DFT results

- C4H8N2O4 [C2/m], +3.6% [100]/[010] shear strain: HSE06+D3 mean distance to the nearest neighbour 1.124 Å, shortest distance from O to its first shell of neighbours 1.253 Å, longest distance from O to its first shell of neighbours 1.254 Å
- GeTe2 [Pa-3], lattice parameters set to PbTe2 values: r²SCAN mean distance to the nearest neighbour 2.955 Å, mean distance from the Ge site to its 6 nearest neighbours 3.270 Å
- Mg2GaVO6 [R3], lattice parameters set to Mg2InVO6 values: GGA-PBEsol mean distance to the nearest neighbour 1.883 Å, mean distance from the Ga site to its 3 nearest neighbours 1.896 Å
- Fe4PtPd3 [P4/mmm], lattice parameters set to Fe4CoPd3 values: r²SCAN mean distance to the nearest neighbour 2.611 Å, mean distance from the Pt site to its 12 nearest neighbours 2.660 Å
- Sb3Ga3N5As [P3m1], lattice parameters set to In3Ga3N5As values: r²SCAN mean distance to the nearest neighbour 2.086 Å, mean distance from the Sb site to its 4 nearest neighbours 2.243 Å
- Si2Te3 [P-31m], +1.5% [1-100]/[11-20] shear strain: r²SCAN+rVV10 mean distance to the nearest neighbour 2.533 Å, shortest distance from Si to its first shell of neighbours 2.286 Å, longest distance from Si to its first shell of neighbours 2.860 Å
- GeSe2 [I-42d], on the lattice of GeS2: GGA-PBEsol mean distance to the nearest neighbour 2.352 Å, mean distance from the Se site to its 2 nearest neighbours 2.352 Å
- Pb2CdSnS4 [P4mm], ε_biax = +1.5% in the (001) plane, all other strains zero: r²SCAN mean distance to the nearest neighbour 2.729 Å, shortest distance from S to its first shell of neighbours 2.588 Å, longest distance from S to its first shell of neighbours 3.292 Å
- VMnPt4Al2 [P4mm], +2.25% shear strain between [100] and [001]: GGA-PBEsol mean distance to the nearest neighbour 2.653 Å, shortest distance from Mn to its first shell of neighbours 2.648 Å, longest distance from Mn to its first shell of neighbours 2.791 Å
- Ru3Ga2B2 [Cmmm], on the lattice of Ru3Al2B2: r²SCAN mean distance to the nearest neighbour 2.238 Å, mean distance from the Ga site to its 14 nearest neighbours 2.724 Å
- GeSbTe3 [P21/m], +1.5% [010]/[100] shear strain: r²SCAN+rVV10 mean distance to the nearest neighbour 2.875 Å, shortest distance from Ge to its first shell of neighbours 2.762 Å, longest distance from Ge to its first shell of neighbours 3.145 Å
- BaSrZrTaO6 [P4/nmm], +2.25% shear strain between [001] and [110]: r²SCAN mean distance to the nearest neighbour 2.188 Å, longest distance from Ba to its first shell of neighbours 2.979 Å